Calculated properties

formula, symmetry, system, functional, remark, result, measured
HfSn₂S₅Se, Cm, "ultrathin sheet, number of layers: 1", rev-vdW-DF2, doubtful: it includes the strain energy of another functional's geometry, formation energy -0.73 eV/atom, -
Zn3SeTe2, F222, -, GGA-PBE, doubtful, static dielectric constant 12.0, -
SnSi5C6, P3m1, "neutral H interstitial, 48-atom cell", DFT-LDA, -, largest shift of a host atom 0.262 Å, -
tin platinum sulfide (SnPtS₄), P3̄m1, "substitutional Sb on the S site (next to 3 Pt), sublattice concentration 1/16", r2SCAN+D3(BJ), -, substitution energy 1.03 eV, -
BeZn2Te3, Imm2, -, r2SCAN meta-GGA, -, mean electronic relative permittivity 7.524; long-wavelength refractive index (mean over directions) 2.743, -
niobium tungsten sulfide (NbW₂S₆), Cm, "ultrathin sheet, thickness of 2 layers", rev-vdW-DF2, -, calculated band gap 0.00 eV, -
ordered Sn₀.₅Ge₀.₅Se₀.₅Te₀.₅, R3m, -, GGA-PBEsol, without LO-TO splitting, highest zone-center phonon frequency 165 cm-1, -
yttrium scandium nitride (YScN₂), P4/mmm, -, PET-OMat-S (machine-learned potential), -, lowest optical phonon at the zone centre (negative if imaginary) -116.4 cm⁻¹, -
lithium vanadium oxyfluoride, C2/m, "(110) face, 7.9 Å thick", r2SCAN meta-GGA, -, calculated band gap 0.64 eV, -
MoSi₇C₈, R3m, -, PET-OMAD-S (machine-learned potential), -, elastic constant C44 109.5 GPa; Poisson's ratio (Hill average) 0.231, -
dhcp copper, -, -, r2SCAN+D3(BJ), -, density of states within about 0.4 eV of the Fermi level 0.289 states/eV per atom, -
2H Cu₃Al martensite, -, "(001) face, 9.0 Å thick", r2SCAN meta-GGA, -, density of states within about 0.2 eV of the Fermi level 0.299 states/eV per atom, -
wurtzite copper hydride, -, -, PBE+D3, doubtful: it includes the strain energy of another functional's geometry, formation energy 0.11 eV/atom, "formation enthalpy = 5.1 kcal/mol, or 0.111 eV/atom (298 K)"
ScGaAl2P4, P4/mmm, "(110) surface, 7.7 Å film", DFT-LDA, -, work function 4.91 eV, -
WMoO4, -, sheet, GGA-PBEsol, -, calculated widest gap near the Fermi level 1.163 eV; calculated gap between filled and empty levels 1.163 eV, -
chalcopyrite zinc germanium phosphide, -, "neutral Zn vacancy, 32-atom supercell, elemental reference states", r2SCAN meta-GGA, -, formation energy 3.38 eV, -
RbSrCl3, P4/mbm, -, r2SCAN meta-GGA, -, calculated band gap 5.62 eV, -
ordered In₀.₅Ga₀.₅P, P3m1, "(112̄0) face, 4.0 Å thick", HSE06 hybrid DFT, -, calculated band gap 2.64 eV, In0.5Ga0.5P (phase not stated): band gap = 1.83 eV (p-type)
Sn₃SeTe₂, P3̄m1, "neutral native Se interstitial, 24-atom supercell, elemental reference states", GGA-PBEsol, -, formation energy 1.83 eV, -
zirconium tungsten telluride (ZrWTe₈), P422, "(100) face, 13.2 Å thick", GGA-PBE, -, surface energy 0.15 J/m2, -
In₃Al₃Sb₃PAs₂, Cm, -, GGA-PBEsol, -, density 4.827 g/cm³; mean distance to the nearest neighbour 2.565 Å; lattice constant a 15.99 Å; lattice constant b 4.259 Å; lattice constant c 10.21 Å; β of the conventional cell 106.0 °, -
ordered TiSi₀.₅Ge₀.₅, C2/m, -, r2SCAN+rVV10, -, density of states within about 0.4 eV of the Fermi level 0.569 states/eV per atom, -
boron nitride, P6̄m2, "substitutional S on the N site (site 1 of 2), sublattice concentration 1/18", DFT-LDA, doubtful, net spin moment of the cell 0.282 μB; largest spin moment on one atom 0.011 μB, -
zirconium antimonide (ZrSb), -, "(001)-oriented film, ~8 Å thick, outermost Sb replaced by Pb", r2SCAN meta-GGA, -, work function 3.86 eV, -